1. C16H10HgN4S4 (space group C2), -0.8% biaxial strain in the (001) plane: PET-OMAD-S+D3(BJ) (machine-learned potential) total energy per atom referenced to zero strain 0.104 meV per atom, direction-averaged in-plane stress σip (positive for tension) -0.198 GPa
2. ordered HgGeP₀.₅As₁.₅ (space group No. 5), +1% biaxial strain in the (001) plane: GGA-PBEsol total energy per atom referenced to zero strain 1.733 meV per atom, direction-averaged in-plane stress σip (positive for tension) 1.198 GPa
3. Ag1 Co1 (space group No. 166), +1.6% biaxial strain in the (0001) plane: EAM (force field) total energy per atom referenced to zero strain 5.830 meV per atom, direction-averaged in-plane stress σip (positive for tension) 3.956 GPa
4. Al1 Cu1 Ti4 (space group No. 123), +1.5% biaxial strain in the (110) plane, other dimensions held: MACE-MPA-0 (machine-learned potential) total energy per atom referenced to zero strain 5.782 meV per atom, direction-averaged in-plane stress σip (positive for tension) 3.693 GPa
5. Al2 Ca1 S4 (space group No. 97), -0.8% uniaxial strain along [100]: PET-OMAD-S (machine-learned potential) total energy per atom referenced to zero strain 0.205 meV per atom, uniaxial tensile stress (negative in compression) -0.373 GPa
6. Bi1 In1 (space group No. 129), +1.5% biaxial strain in the (100) plane: MACE-MPA-0 (machine-learned potential) total energy per atom referenced to zero strain 1.183 meV per atom, direction-averaged in-plane stress σip (positive for tension) 0.398 GPa
7. Al3 Ru2 (space group No. 139), -1.5% uniaxial strain along [100]: GGA-PBEsol total energy per atom referenced to zero strain 2.726 meV per atom, uniaxial tensile stress (negative in compression) -4.357 GPa
8. Ir1 Mg2 O6 Zn1 (space group No. 146), +1.5% shear strain between [11-20] and [0001]: MACE-MPA-0 (machine-learned potential) total energy per atom referenced to zero strain 0.232 meV per atom, shear stress component 0.450 GPa
9. ordered In₀.₅Ga₀.₅P₀.₅Sb₀.₅ (space group No. 160), -1.5% uniaxial strain along [11-20]: GGA-PBEsol total energy per atom referenced to zero strain 1.445 meV per atom, uniaxial tensile stress (negative in compression) -0.974 GPa
10. Pb7 S1 Se4 Te2 (space group No. 166), -0.8% uniaxial strain along [11-20]: PET-OMat-S (machine-learned potential) total energy per atom referenced to zero strain 0.281 meV per atom, uniaxial tensile stress (negative in compression) -0.348 GPa
11. Ca1 Ga1 Pd1 (space group No. 14), +3% biaxial strain in the (100) plane, other dimensions held: PET-OMat-S (machine-learned potential) total energy per atom referenced to zero strain 12.22 meV per atom, direction-averaged in-plane stress σip (positive for tension) 2.820 GPa
12. CoCu11 (space group C2/m), +3% biaxial strain in the (010) plane: r²SCAN (remark: doubtful) total energy per atom referenced to zero strain 17.78 meV per atom
13. ordered RbMo₀.₅W₀.₅Cl₆ (space group No. 166), +4.5% biaxial strain in the (0001) plane: PET-OMat-S (machine-learned potential) total energy per atom referenced to zero strain 3.011 meV per atom, direction-averaged in-plane stress σip (positive for tension) 0.283 GPa
14. ordered Cd₀.₇₅Mg₀.₁₂₅Zn₀.₁₂₅S₀.₇₅Se₀.₂₅ (space group No. 42), +3.6% biaxial strain in the (010) plane, other dimensions held: r²SCAN (remark: doubtful) total energy per atom referenced to zero strain 24.22 meV per atom
15. In1 Mg2 Mo1 O6 (space group No. 146), +2% biaxial strain in the (0001) plane, other dimensions held: MACE-MPA-0 (machine-learned potential) total energy per atom referenced to zero strain 10.23 meV per atom, direction-averaged in-plane stress σip (positive for tension) 6.771 GPa
16. In3 Pu1 (space group No. 123), +2.4% biaxial strain in the (001) plane, other dimensions held: PET-OMat-S (machine-learned potential) (remark: not the ground state) total energy per atom referenced to zero strain 10.23 meV per atom, direction-averaged in-plane stress σip (positive for tension) 2.524 GPa
17. Al1 As2 In5 P4 (space group No. 1), +0.5% biaxial strain in the (010) plane: PET-OMAD-S+D3(BJ) (machine-learned potential) total energy per atom referenced to zero strain 0.396 meV per atom, direction-averaged in-plane stress σip (positive for tension) 0.512 GPa
18. O1-NiO2 (space group P-3m1), +3.38% shear strain between [11-20] and [1-100]: DFT-LDA total energy per atom referenced to zero strain 4.544 meV per atom, shear stress component 4.779 GPa
19. In2Ga2N3As (space group P3m1), -0.8% uniaxial strain along [0001]: PET-OMAD-S (machine-learned potential) total energy per atom referenced to zero strain 0.479 meV per atom, uniaxial tensile stress (negative in compression) -1.248 GPa
20. Bi2 Ge1 O5 (space group No. 36), +1.5% biaxial strain in the (001) plane: MACE-MPA-0 (machine-learned potential) total energy per atom referenced to zero strain 3.181 meV per atom, direction-averaged in-plane stress σip (positive for tension) 2.148 GPa
21. 3R-CuInO₂, -1% uniaxial strain along [1-100]: SevenNet-l3i5+D3(BJ) (machine-learned potential) total energy per atom referenced to zero strain 0.491 meV per atom, uniaxial tensile stress (negative in compression) -1.132 GPa
22. Cl1 Pr1 S1 (space group No. 129), +1.2% shear strain between [110] and [001]: r²SCAN (remark: doubtful) total energy per atom referenced to zero strain 0.376 meV per atom
23. Al1 Ga1 In5 P7 (space group No. 160), +1.2% biaxial strain in the (0001) plane: PET-OMat-S (machine-learned potential) total energy per atom referenced to zero strain 2.932 meV per atom, direction-averaged in-plane stress σip (positive for tension) 1.570 GPa
24. Ti₄AlN₃ MAX phase, +3.6% shear strain between [1-100] and [11-20]: MACE-MPA-0 (machine-learned potential) total energy per atom referenced to zero strain 6.327 meV per atom, shear stress component 4.964 GPa
25. Co3 Fe1 Mn1 Ni3 (space group No. 66), -1% biaxial strain in the (001) plane: MACE-MPA-0 (machine-learned potential) total energy per atom referenced to zero strain 1.758 meV per atom, direction-averaged in-plane stress σip (positive for tension) -2.579 GPa
26. HfSi5N8 (space group I-4), +1% biaxial strain in the (001) plane: GFN1-xTB (tight binding) total energy per atom referenced to zero strain 1.596 meV per atom, direction-averaged in-plane stress σip (positive for tension) 2.308 GPa
27. Ge1 Hf1 Pt1 (space group No. 62), +0.5% biaxial strain in the (010) plane: r²SCAN total energy per atom referenced to zero strain 0.758 meV per atom, direction-averaged in-plane stress σip (positive for tension) 1.436 GPa
28. Al2 Ga2 N1 P3 (space group No. 156), -1.5% uniaxial strain along [0001]: GFN1-xTB (tight binding) total energy per atom referenced to zero strain 1.724 meV per atom, uniaxial tensile stress (negative in compression) -1.855 GPa
29. Fe1 Ga2 Ir3 (space group No. 123), -1% biaxial strain in the (110) plane: SevenNet-0 (machine-learned potential) total energy per atom referenced to zero strain 2.504 meV per atom, direction-averaged in-plane stress σip (positive for tension) -2.917 GPa
30. Ni3In (space group Pm-3m), +3% shear strain between [001] and [110]: PET-OMat-S (machine-learned potential) total energy per atom referenced to zero strain 3.386 meV per atom, shear stress component 2.748 GPa
31. Al5 Sr2 Zn3 (space group No. 115), +3% biaxial strain in the (110) plane, other dimensions held: r²SCAN-L total energy per atom referenced to zero strain 13.32 meV per atom, direction-averaged in-plane stress σip (positive for tension) 3.498 GPa
32. Al7 Ti3 (space group No. 12), -1.2% biaxial strain in the (001) plane: PET-OMAD-S (machine-learned potential) total energy per atom referenced to zero strain 3.198 meV per atom, direction-averaged in-plane stress σip (positive for tension) -2.794 GPa